(101) face of α-cristobalite (SiO2) bearing 4.9 single silanols (≡Si–OH) per square nanometre, reaction O-SiH2Me* + NH3 → O-SiHMe(NH2)* + H2 (co-reactant's ligand exchange; following O-H* + SiH3Me → O-SiH2Me* + H2; the grafted Si is bonded to one O of the surface), slab area 1.63 nm² per cell; HSE06-D3(BJ)//r2SCAN+rVV10 with a CCSD(T) cluster correction (remark: r2SCAN+rVV10 missed its lab check on barriers; a higher saddle may lie on the way); activation energy E_a measured from the adsorbed state: 1.57 eV; TS energy relative to isolated reactants: 0.90 eV; reverse energy barrier from the product state before desorption: 1.81 eV
bare AlAs(001)-c(4×4)β, reaction AsH3(g) → AsH2* + H* (dissociative adsorption) at the two atoms of one dimer (bare As and bare As), centrally placed dimer of its block, 1.28 nm² slab cell; RPBE//r2SCAN+rVV10 (remark: r2SCAN+rVV10 missed its lab check on barriers); activation energy E_a measured from the adsorbed state: 1.57 eV; TS energy relative to isolated reactants: 1.73 eV; overall activation energy (maximum energy increase from any state to any later state): 1.73 eV
H:Si(100)-2×1 with both atoms of every dimer singly terminated, reaction Si-H* + Al2Me6 → Si-Al2Me5* + CH4 (ligand exchange on a hydrogen-ended surface), slab area 1.18 nm² per cell; HSE06-D3(BJ)//r2SCAN+rVV10 with a ωB97M-V cluster correction (remark: not checked against measurements); activation energy E_a measured from the adsorbed state: 1.88 eV; TS energy relative to isolated reactants: 1.28 eV; reverse energy barrier from the product state before desorption: 2.34 eV; overall E_a (max. rise from any state to a later state, incl. desorption): 1.88 eV
H-Ge(110) surface with each top Ge atom singly terminated, etch step (*Ge)(*GeH)2GeF + HF(g) + NH3(g) → (*GeH)2GeF2 + *GeH + NH3(g) (HF breaking the Ge-Ge back bond, with NH3 as the proton's relay), supercell cross-section 1.36 nm²; HSE06-D3(BJ)//r2SCAN+rVV10 (remark: r2SCAN+rVV10 missed its lab check on barriers; a higher saddle may lie on the way; a lower path may exist; the saddle covers only a later part of the step); E_a (from the adsorbed state): 1.78 eV; TS energy relative to isolated reactants: 0.77 eV
β-Si3N4(0001) with a mixed termination of 6.0 NH and 6.0 F per nm², etch step (*N)2SiF2 + CH3F(g) → (*N)SiF3 + *N(CH3) (CH3F breaking the Si-N back bond; once the site has reacted with 1 HF; the site also has a dative bond to *NH2), supercell cross-section 1.50 nm²; r2SCAN+rVV10 (remark: this method missed its lab check on barriers); E_a (from the adsorbed state): 2.34 eV; TS energy relative to isolated reactants: 2.04 eV; ΔE‡_rev: 1.89 eV; overall activation energy (maximum energy increase from any state to any subsequent state): 2.34 eV
H-covered diamond(110), reaction SiH3(g) + H* → SiH4(g) (abstraction by a radical) at a surface C atom, 1.07 nm² cell; HSE06-D3(BJ)//r2SCAN+rVV10 with a CCSD(T) cluster correction (remark: r2SCAN+rVV10 missed its lab check on barriers); E_a from the adsorbed state: 0.77 eV; E_TS relative to separated reactants: 0.51 eV; energy barrier of the reverse surface reaction, from adsorbed products: 0.49 eV; effective energy barrier including the desorption step (largest climb from any state to any later state): 0.77 eV
a-Na2Si2O5, reaction Na-O + NH3 → Na-NH2 + H-O of one molecule with one Na-O bond, for cleavage of one typical Na–O bond of length 2.24 Å, Na center bound to 5 O, departing O bound to 1 Si and 3 Na, angles at O of 86°, 116° and 120° to the bond; r2SCAN+rVV10 (remark: barely checked against measurements; a learned potential made the glass; other bonds change too; probably about 0.2 eV too low, to judge by coupled cluster on molecules; the search is unsure in glasses with a metal; the attacked bond doesn't fully break; a higher saddle may lie on the way); activation energy relative to the molecule's lowest-energy state next to the bond: 1.59 eV
2 × 1 H-covered (001) surface of cubic 3C-SiC, reaction AlCH3(g) + H* → AlH(CH3)* (insertion in a surface bond) at a surface Si atom, periodic surface cell, 1.52 nm²; HSE06-D3(BJ)//r2SCAN+rVV10 (remark: not checked against measurements); E_a from the adsorbed state: 0.86 eV; E_TS relative to separated reactants: 0.16 eV; backward reaction barrier: 2.04 eV